Computed values

Within SevenNet-0 (machine-learned potential), PtRuO4 (space group Cmmm) (+1.2% biaxial strain in the (001) plane) (remark: without LO-TO splitting) is found to have an ω_max(Γ) of 621 cm^-1. FePdOTe (space group P4/nmm) (-1% uniaxial strain along [110]) was studied in DFT (PBEsol) (remark: without LO-TO splitting), where its ω_max(Γ) equals 575 cm^-1. Within r2SCAN meta-GGA, Au2RaBr6 (space group Immm) (on the lattice of RaAu2Cl6) (remark: without LO-TO splitting) is found to have an ω_max(Γ) of 278 cm^-1. Ga2ZnMgSr (space group I-4m2) (+0.75% biaxial strain in the (110) plane) was studied in DFT (PBEsol) (remark: without LO-TO splitting), where its ω_max(Γ) equals 245 cm^-1.